First-principles data

Compound & Symmetry & System & Method & Remark & Result \\
\hline
Be$_2$Zn$_3$SSe$_4$ & I$\bar{4}$m2 & (100)-oriented surface, 7.6 Å thin film & r2SCAN+rVV10 & - & ionisation energy 5.86 eV \\
NbMo3Se6Te2 & P3m1 & neutral Te vacancy (site 2 of 2), 36-atom cell, from the pure elements & rVV10 & - & formation energy E$_f$ 2.14 eV \\
Sc$_3$PdPt$_2$Sn$_3$ & P$\bar{6}$2m & - & PBEsol & - & formation energy from the elements -1.01 eV/atom \\
YScInN$_3$ & Pmmn & - & LDA & - & calculated minimum direct energy gap 1.076 eV \\
Cs$_2$BiF$_6$ & P$\bar{3}$m1 & (10$\bar{1}$0)-oriented surface, 11.2 Å thin film & PBEsol & doubtful: the average over energy may be far from the value at the Fermi level itself, and can even change the other way & electronic density of states near the Fermi level (within about 0.2 eV) 0.554 states/eV per atom \\
Pd$_2$Te$_3$ & R$\bar{3}$c & (10$\bar{1}$1)-oriented surface, 11.5 Å thin film & HSE06 & - & electronic density of states near the Fermi level (within about 0.2 eV) 0.397 states/eV per atom \\
Ni2Sn3 & P63/mmc & (0001) surface, 12.4 Å film & r²SCAN & doubtful & electronic density of states near the Fermi level (within about 0.2 eV) 0.463 states/eV per atom \\
LaIrSbO & P4/nmm & - & r2SCAN-L & - & electronic density of states near the Fermi level (within about 0.4 eV) 0.372 states/eV per atom \\
La$_2$CoNiN & P4/mmm & - & r²SCAN & - & electronic density of states near the Fermi level (within about 0.4 eV) 0.601 states/eV per atom \\
Fe$_3$As & P6$_3$/mmc & (10$\bar{1}$0)-oriented surface, 4.3 Å thin film & PBEsol+SOC & - & electronic density of states near the Fermi level (within about 0.2 eV) 0.875 states/eV per atom; largest atomic spin magnetic moment 2.518 Bohr magnetons; largest orbital moment magnitude on any atom 0.060 Bohr magnetons \\
BaSrGe$_3$ & C2/c & - & PBEsol & - & electronic density of states near the Fermi level (within about 0.4 eV) 0.501 states/eV per atom \\
rutile WO2 & P42/mnm & - & WC & - & electronic density of states near the Fermi level (within about 0.4 eV) 0.276 states/eV per atom \\